Computed values

We ran r2SCAN+rVV10 on an Fe_2 cluster adsorbed on the α-cristobalite SiO2(101) surface at a coverage of 4.9 single silanols/nm² (lowest heaped or upright form) and found that its min. d(Fe–Fe), intracluster is 2.09 Å, its minimum distance to surface O atoms is 2.13 Å, its Bader charge transfer from the cluster to the support (positive when the cluster loses electrons) is 0.21 e, its net Hirshfeld spin moment of the cluster is 6.1 μ_B and its adhesion energy relative to the free cluster frozen in its supported geometry (positive = bound) is 1.15 eV.

We ran r2SCAN+rVV10 on Fe_2 adsorbed on the (2×2) O(hcp)/Ru(0001) surface at 0.25 ML O coverage (lowest form found, including any reaction with the surface) (remark: it reacts with the surface, and a lower structure may well be missing; the slab's magnetism may be an artefact) and found that its min. d(Fe–Fe), intracluster is 2.62 Å, its minimum distance to surface O atoms is 1.77 Å, its Bader charge transfer from the cluster to the support (positive when the cluster loses electrons) is 1.70 e, its net Hirshfeld spin moment of the cluster is 0.0 μ_B and its adhesion energy relative to the free cluster frozen in its supported geometry (positive = bound) is 7.32 eV.